Simulation summary

RPBE//r2SCAN+rVV10 predicts that the reaction O-Hf(OEt)3* → O-Hf(OH)(OEt)2* + CH2=CH2 (alkene elimination; following O-H* + Hf(OEt)4 → O-Hf(OEt)3* + EtOH; the grafted Hf is bonded to one O and one OH of the surface) on α-cristobalite SiO2(101) with 4.9 single silanols per nm² (1.63 nm² cell) (remark: not checked against measurements) has a reaction energy (to the separated products) of 0.41 eV, a reaction energy (to the separated products, at the best site found) of 0.30 eV, a reaction energy (to the adsorbed products, before desorption) of 0.57 eV and a desorption energy of the gaseous product of -0.15 eV.
r2SCAN meta-GGA predicts that a freestanding (111) thin film (t = 3.01 nm) of rhodium aluminide (space group Pm-3m) (35 atomic layers, Al-terminated on both sides, T = 300 K, transport along [1-21]) (remark: not checked against measurements) has a ballistic conductance per width of 14.3 G₀/nm, a ballistic conductance per cross-sectional area of 0.368 ×10¹⁵ S/m², a ratio to the bulk's ballistic conductance per area of 0.865 and a ratio to the bulk's conductivity (at the same constant relaxation time) of 0.675.
ωB97M(2)//PBE0-D3(BJ) predicts that the gas-phase reaction AlMe2(iPr) → AlHMe2 + propene (remark: not checked against measurements) has a reaction enthalpy at 298 K of 99.3 kJ/mol.
r2SCAN meta-GGA predicts that a Ga atom (bonded to 4 O at 1.82 to 1.93 Å) in a-InGaZnO4 at a low density of 5.53 g/cm³ (quenched structure 8, no defects) (remark: such values missed their lab check; a learned potential made the glass; the sign means little, as η is near 1) has a quadrupole coupling C_Q of ⁷¹Ga of 22.5 MHz and a field-gradient asymmetry η of 0.97.